With r2SCAN+rVV10 with HSE06 band edges, we obtain for I4/mmm XeF2(101) on F-43m GaAs(100) a hole barrier from XeF2 into GaAs of -1.13 eV and an electron barrier from GaAs into XeF2 of 1.44 eV.